DFT results

According to PET-OMat-S (machine-learned potential), cubic V3Si has a formation energy of -0.47 eV per atom. Experiment gives it a formation enthalpy of -37 kcal/mol (A15, 298 K). According to PET-OMat-S (machine-learned potential), Zn2SnSeTe2 [#164] has a formation energy of -0.26 eV per atom. At the vdW-DF-cx level, the scandium vanadium bromide ScVBr6 [#162] shows a formation energy of -1.67 eV per atom. At the PET-OMAD-S (machine-learned potential) level, Zr2Rh4AlSb [R-3m] shows a formation energy of -0.84 eV per atom. At the PBEsol level, Ta3Nb2N5 [Amm2] shows a formation energy of -1.37 eV per atom. At the PET-OMAD-S (machine-learned potential) level, NbW intermetallic [#141] shows a formation energy of -0.02 eV per atom. According to PBE, the gold silver antimonide Au3Ag3Sb2 [#25] (remark: doubtful: it includes the strain energy of another functional's geometry) has a formation energy of 0.12 eV per atom. According to SevenNet-l3i5 (machine-learned potential), BaSc2HfO6 [R32] has a formation energy of -3.18 eV per atom. At the PBE level, TaPtS4 [P2/m] (remark: doubtful: it includes the strain energy of another functional's geometry) shows a formation energy of -0.64 eV per atom. According to SCAN, the calcium iridium arsenide CaIr2As2 [#139] (remark: doubtful: it includes the strain energy of another functional's geometry) has a formation energy of -0.65 eV per atom. At the PET-OMAD-S (machine-learned potential) level, the rhenium silicide Re2Si [#139] shows a formation energy of -0.28 eV per atom. According to PBEsol, a 2D form of vanadium rhenium sulfide VReS4 has a formation energy of -0.88 eV per atom. According to AM05, TiTaSiGe [Pmmm] (remark: doubtful: it includes the strain energy of another functional's geometry) has a formation energy of -0.41 eV per atom. At the PBE level, B2NAs [#115] shows a formation energy of 0.11 eV per atom. According to PBEsol, B4PAs2Sb [#160] has a formation energy of 0.06 eV per atom. At the PBE+U level, the potassium manganese tungsten oxide KMnW2O8 [#2] shows a formation energy of -2.13 eV per atom. According to PET-OMat-S (machine-learned potential), chalcopyrite GaCuS2 (starting from the monoclinic Cc structure) has a formation energy of -0.58 eV per atom. According to PBE, GeSi2N4 [#6] has a formation energy of -0.72 eV per atom. According to MS2, the zirconium tantalum germanide ZrTaGe2 [#47] (remark: doubtful: it includes the strain energy of another functional's geometry) has a formation energy of -0.38 eV per atom. According to PBE, Fe4CoNi intermetallic [#38] has a formation energy of 0.00 eV per atom. According to SCAN, Si3CSn2 [#156] has a formation energy of 0.40 eV per atom. At the LDA level, Hg6S2Se3Te [#156] shows a formation energy of -0.18 eV per atom. At the PBE level, the tantalum aluminum carbide Ta3Al3C5 [#194] (remark: doubtful: it includes the strain energy of another functional's geometry) shows a formation energy of -0.33 eV per atom. According to revPBE, Sn2GeSi [R3m] has a formation energy of 0.10 eV per atom.